antifluorite Li$_{2}$S (Fm$\bar{3}$m) (+2% biaxial (001) strain at constant perpendicular cell length) was studied in PBEsol, where its energy relative to the unstrained cell equals 3.860 meV/atom and its mean in-plane stress, positive in tension equals 1.970 GPa. ZrSiC$_{2}$ (P3m1) (6 GPa) was studied in PET-OMat-S+D3(BJ) (machine-learned potential), where its volume equals 12.7 Å³ per atom. BaLi$_{2}$SnSe$_{4}$ (I$\bar{4}$) was studied in PBE, where its energy relative to the I-42m order equals 142.1 meV/atom. Within AM05, ordered Cd$_{0.5}$Zn$_{0.5}$O (P3m1) (5 GPa) is found to have a volume of 13.5 Å³ per atom.